- Ga7AlP3As5 [Pm]: PET-MAD-S 1.6 (machine-learned potential) average volume per atom 21.8 Å³ per atom